- InAs:Bi (F-43m, [Bi] = 1.1×10²¹ cm⁻³, 6.25% of the As sublattice), periodic dopant array, charge state q = 0, cell fixed to the undoped r2SCAN+rVV10 lattice, no SOC: LAK on r2SCAN geometries (remark: the same calculation in HSE06 missed its lab check) calculated change in the gap between the host-like VBM and CBM on doping -0.103 eV
- F-43m SiGe host with lead incorporated at 3.12% of the germanium lattice positions (7.3×10²⁰ cm⁻³), ordered alloy, neutral dopants in a periodic supercell, undoped r2SCAN lattice parameters, without SOC: LAK on r2SCAN geometries (remark: the same calculation in HSE06 missed its lab check) calculated change in the gap between the host-like VBM and CBM on doping -0.054 eV
- Si3Ge (P-4m2) at a substitutional Ga doping level of 1.5×10²¹/cm³ (12.5% of Ge positions), ordered alloy, neutral dopants in a periodic supercell, undoped r2SCAN lattice parameters, without SOC: TASK on r2SCAN geometries (remark: the same calculation in HSE06 missed its lab check) calculated change in the gap between the host-like VBM and CBM on doping -0.073 eV
- bulk Si (Fd-3m) containing C_Si defects at a site fraction of 1.85% (9.2×10²⁰ cm⁻³), neutral dopants arranged periodically, fixed undoped r2SCAN cell, without spin-orbit interaction: HSE06 on r2SCAN geometries (remark: this method missed its lab check; other states lie between the host-like edges) calculated change in the gap between the host-like VBM and CBM on doping -0.009 eV
- F-43m GaAs host with sulfur incorporated at 1.56% of the arsenic lattice positions (3.4×10²⁰ cm⁻³), neutral dopants arranged periodically, fixed undoped r2SCAN cell, without spin-orbit interaction: LAK on r2SCAN geometries (remark: the same calculation in HSE06 missed its lab check) calculated change in the gap between the host-like VBM and CBM on doping -0.100 eV
- bulk Si (Fd-3m) containing Sb_Si defects at a site fraction of 0.781% (3.9×10²⁰ cm⁻³), neutral dopants arranged periodically, fixed undoped r2SCAN cell, without spin-orbit interaction: DFT-r2SCAN (remark: the same calculation in HSE06 missed its lab check) calculated change in the gap between the host-like VBM and CBM on doping -0.013 eV
- R3m InGaZnO4 with Si substituted for 6.25% of the Zn atoms (7.7×10²⁰ cm⁻³), non-SOC calculation, crystal with distinct Ga and Zn layers, ordered array of charge-neutral dopants, local symmetry Cs, undoped lattice constants from r2SCAN: LAK on r2SCAN geometries (remark: the same calculation in HSE06 missed its lab check) calculated change in the gap between the host-like VBM and CBM on doping -0.003 eV
- SiGe (F-43m) with B on 3.7% of the Ge sites (8.7×10²⁰ cm⁻³), ordered alloy, periodic array of neutral dopants, at the undoped r2SCAN lattice, no spin-orbit coupling: LAK on r2SCAN geometries (remark: the same calculation in HSE06 missed its lab check) calculated change in the gap between the host-like VBM and CBM on doping -0.026 eV
- bulk Si (Fd-3m) containing C_Si defects at a site fraction of 1.56% (7.7×10²⁰ cm⁻³), neutral dopants arranged periodically, fixed undoped r2SCAN cell, without spin-orbit interaction: HSE06 on r2SCAN geometries (remark: this method missed its lab check) calculated change in the gap between the host-like VBM and CBM on doping -0.002 eV
- 4H-SiC (P63mc) with Sb on 2.08% of the C sites (1.0×10²¹ cm⁻³), periodic array of neutral dopants, site beside 4 Si (hexagonal), at the undoped r2SCAN lattice, site symmetry 3m, no spin-orbit coupling: HSE06 on r2SCAN geometries (remark: this method missed its lab check; another form is close in energy, and other methods may prefer it) calculated change in the gap between the host-like VBM and CBM on doping -0.382 eV
- GaAs (F-43m) with Ge on 3.12% of the As sites (6.9×10²⁰ cm⁻³), periodic array of neutral dopants, at the undoped r2SCAN lattice, no spin-orbit coupling: HSE06 on r2SCAN geometries (remark: this method missed its lab check) calculated change in the gap between the host-like VBM and CBM on doping -0.071 eV
- ZnO (P63mc) with I on 2.78% of the O sites (1.2×10²¹ cm⁻³), periodic array of neutral dopants, at the undoped r2SCAN lattice, no spin-orbit coupling: TASK on r2SCAN geometries (remark: the same calculation in HSE06 missed its lab check) calculated change in the gap between the host-like VBM and CBM on doping -0.058 eV